Computed values

Cs3TaNb2O9 (P4mm) / PBEsol / energy of formation: -2.59 eV/atom
Hg4Se3Te (Pmm2) / PET-MAD-S 1.6 (machine-learned potential) / energy of formation: -0.24 eV/atom
Be2Cd2SeTe3 (C2) / PBEsol / energy of formation: -0.42 eV/atom
BaSrZrTiO$_{6}$ (Pmmm) / r2SCAN / energy of formation: -3.49 eV/atom
SrSiCO (P3m1) / r2SCAN (remark: doubtful: it includes the strain energy of another functional's geometry) / energy of formation: 0.05 eV/atom
W$_{2}$Ti$_{2}$S$_{7}$Se (Cm) / PBE+D3(BJ) / energy of formation: -1.01 eV/atom
CoRh$_{3}$ (Cmmm) / PBEsol / energy of formation: 0.27 eV/atom
CdHgH$_{3}$F (Amm2) / LDA (remark: doubtful: it includes the strain energy of another functional's geometry) / energy of formation: -0.28 eV/atom
Na$_{2}$VCS (P$\bar{6}$m2) / PET-OMat-S (machine-learned potential) / energy of formation: 0.12 eV/atom
Sm$_{3}$Co$_{8}$Sn$_{4}$ (P6$_{3}$mc) / PBE / energy of formation: -0.29 eV/atom
Ba4Se3O (Pm-3m) / MACE-MPA-0 (machine-learned potential) / energy of formation: -2.00 eV/atom
Ti$_{2}$Ni$_{2}$GeSi (Pmn2$_{1}$) / PBE (remark: doubtful: it includes the strain energy of another functional's geometry) / energy of formation: -0.74 eV/atom
Mg2SiO4 (Pbam) / PBEsol / energy of formation: -2.81 eV/atom; vs experimental value: Mg2SiO4 (Pnma): formation enthalpy -2174 kJ/mol (298 K)
NbSbCl (P3m1) / PBE+D3(BJ) / energy of formation: -0.55 eV/atom
TlAlPAs (Pmm2) / PBE / energy of formation: -0.16 eV/atom
Sr$_{2}$ScTaO$_{6}$ (P4/mmm) / r2SCAN+rVV10 (remark: doubtful: it includes the strain energy of another functional's geometry) / energy of formation: -3.52 eV/atom
CdZnO$_{2}$ (Pmc2$_{1}$), P1 ordering, 67% unlike pairs / PBEsol / energy of formation: -1.25 eV/atom
BaHgS2 (R-3m) / r2SCAN / energy of formation: -1.33 eV/atom
HfWN2 (C2/m) / PBEsol / energy of formation: -1.01 eV/atom
PtCu$_{6}$ (R$\bar{3}$m) / r2SCAN+rVV10 (remark: doubtful: it includes the strain energy of another functional's geometry) / energy of formation: -0.02 eV/atom
TaC (P3m1) / SevenNet-l3i5 (machine-learned potential) (remark: doubtful: it includes the strain energy of another functional's geometry) / energy of formation: 0.61 eV/atom; vs experimental value: TaC (NaCl-type, Fm-3m): formation enthalpy -140 kJ/mol
NaBr2Cl (P4/mmm) / PET-MAD-S 1.6 (machine-learned potential) / energy of formation: -1.08 eV/atom
Sr$_{3}$Hf$_{3}$Al$_{16}$ (C2/m) / rSCAN (remark: doubtful: it includes the strain energy of another functional's geometry) / energy of formation: -0.20 eV/atom
ScGa$_{2}$AlS$_{6}$ (R3) / SevenNet-l3i5+D3(BJ) (machine-learned potential) / energy of formation: -1.11 eV/atom
murdochite-type Ni$_{6}$MnO$_{8}$ / PBEsol (remark: not the ground state; doubtful: it includes the strain energy of another functional's geometry) / energy of formation: -0.85 eV/atom
ScBN$_{2}$ (R$\bar{3}$m) / PBE (remark: doubtful: it includes the strain energy of another functional's geometry) / energy of formation: -0.19 eV/atom
In$_{5}$P$_{3}$As$_{2}$ (I$\bar{4}$m2) / PBE / energy of formation: -0.23 eV/atom
Ti$_{2}$MoS$_{2}$Se$_{4}$ (P3m1) / PBE (remark: doubtful: it includes the strain energy of another functional's geometry) / energy of formation: -0.95 eV/atom
MoGa4 (Immm) / PBEsol / energy of formation: 0.06 eV/atom
TiNi (P4/nmm) / r2SCAN (remark: doubtful: it includes the strain energy of another functional's geometry) / energy of formation: -0.28 eV/atom; vs experimental value: TiNi (phase not stated): formation enthalpy -67 kJ/mol, or -0.347 eV/atom (298 K)
BaSnO$_{2}$Se (P4/mmm) / r2SCAN+D3(BJ) / energy of formation: -1.70 eV/atom
Ru$_{3}$Co$_{2}$Ni (P4/mmm) / r2SCAN (remark: doubtful: it includes the strain energy of another functional's geometry) / energy of formation: 0.26 eV/atom